wurtzite aluminum nitride (P63mc), pair made of a Be-on-Al substitution and a Ti-on-Al substitution (Be_Al–Ti_Al), charge -1, spin 1/2, about Cs symmetry, nucleus: Al with 4 N at 1.87 to 1.92 Å, 3.26 Å from the atom with the most spin, mean of 2 alike | r²SCAN on HSE06 geometries (remark: the isotropic part lacks core polarization) | ²⁷Al Fermi contact coupling A_iso 12.8 MHz | axial part b of the aluminum-27 hyperfine interaction (A∥ = A_iso + 2b) 1.04 MHz
α-alumina, pair made of a F-on-O substitution and a Zn-on-Al substitution (F_O–Zn_Al), charge -1, spin 1/2, about C1 symmetry, nucleus: Al with 6 O at 1.85 to 1.98 Å, 4.71 Å from the atom with the most spin | r²SCAN on HSE06 geometries (remark: this charge is never the stable one; the isotropic part lacks core polarization) | ²⁷Al Fermi contact coupling A_iso 45.5 MHz | axial part b of the aluminum-27 hyperfine interaction (A∥ = A_iso + 2b) 1.59 MHz